Compound & Space group & Theory & Remark & Result \\
\hline
Ga2In2Sr & #139 & r²SCAN & - & crystal density 5.95 g/cc \\
Mg2MnSbO6 & P21/m & HSE & - & theoretical smallest valence-to-conduction band separation at the same k-point 2.71 eV; theoretical E_g^SOC 2.51 eV \\
RhSrZn2 & #63 & r²SCAN & - & V_zz(Sr) 7.21 ×10²¹ V/m²; asymmetry parameter η of the Sr EFG tensor 0.90; unsigned quadrupole coupling constant (QCC) of Sr 53.2 MHz; highest-frequency Sr NQR line 8.26 MHz; V_zz(Rh) 2.58 ×10²¹ V/m²; asymmetry parameter η of the Rh EFG tensor 0.36 \\
Ca2O6Rb2U & #12 & r²SCAN & - & Rb 4p orbital occupancy per atom 6.0; DOS-weighted average of E − E_VBM over occupied Rb 4p states -9.80 eV; U 6d orbital occupancy per atom 1.8; DOS-weighted average of E − E_VBM over occupied U 6d states -2.62 eV; U 5f orbital occupancy per atom 2.5; DOS-weighted average of E − E_VBM over occupied U 5f states -1.39 eV \\
Li3BiO(OH)4·2H2O & #2 & r²SCAN+rVV10 & - & valence-band density-of-states effective mass 11 m_0; valence-band effective DOS at 300 K 8.6e+20 cm⁻³; energy offset between the first and second valence bands 0.03 eV \\
In3NiPt2Sc3 & #189 & r²SCAN & - & intensity reflection coefficient at 450 nm 49 %; intensity reflection coefficient at 550 nm 56 %; intensity reflection coefficient at 633 nm 57 %; intensity reflection coefficient at 650 nm 56 % \\
AsAuCaSr & #216 & r²SCAN + spin-orbit coupling & - & valence-band spin splitting Δ_v 0.00 meV; linear spin-splitting coefficient for holes 0.38 eV Å; conduction-band spin splitting 31 meV; CB spin-splitting coefficient α 1.1 eV Å \\
AuInZr6 & #200 & r²SCAN & metallic, and in good metals electrons carry most of the heat & electronic thermal conductivity LσT at 300 K (Wiedemann–Franz) 15 W/(m K); B/G ratio 1.90; speed of longitudinal sound waves 4.79 km s⁻¹; shear-wave speed c_s 2.66 km s⁻¹; mean acoustic wave velocity 2.97 km s⁻¹; Debye temperature (Θ_D) 317 K; minimum lattice thermal conductivity 0.73 W/(m K) \\
INa2NiO6 & #12 & r²SCAN & - & average Bader charge of Na 0.89 e; average Bader charge of Ni 1.55 e; average Bader charge of I 3.68 e; average Bader charge of O -1.17 e \\
Fr2LiGdBr6 & Fm-3m & r²SCAN+rVV10 & - & Weiss constant θ -0.60 K \\
KNaP2Pt & #63 & r²SCAN + spin-orbit coupling & - & valence-band spin splitting Δ_v 0.00 meV; linear spin-splitting coefficient for holes 0.00 eV Å; conduction-band spin splitting 0.00 meV; CB spin-splitting coefficient α 0.00 eV Å \\
Ir2NiGe & Fmmm & r²SCAN & metallic, and in good metals electrons carry most of the heat & B/G ratio 2.79; speed of longitudinal sound waves 4.93 km s⁻¹; shear-wave speed c_s 2.43 km s⁻¹; mean acoustic wave velocity 2.73 km s⁻¹; Debye temperature (Θ_D) 343 K; minimum lattice thermal conductivity 0.97 W/(m K) \\
AlGa4In & #12 & r²SCAN & - & reflectance trough wavelength 410 nm; R_min at the reflectivity dip 74 % \\
B2C2Sr & #140 & r²SCAN & - & first-order pressure coefficient of the electronic gap -11.8 meV/GPa; theoretical ∂E_g/∂(ln V) 1.34 eV; theoretical hydrostatic deformation potential of the lowest direct gap (dE/d ln V) 0.30 eV; modulus of hydrostatic compression 114 GPa \\
Tm2Si2O7 (thulium pyrosilicate) & #2 & r²SCAN & - & conduction-band density-of-states effective mass 0.50 m_0; electron effective density of states (Nc) at 300 K 9e+18 cm⁻³; energy separation to the next conduction band 0.59 eV; valence-band hole effective mass 17 m_0; valence-band density-of-states effective mass 9.2 m_0; valence-band effective DOS at 300 K 7e+20 cm⁻³ \\
InTe2Y & #166 & HSE & - & theoretical E_gap 0.23 eV \\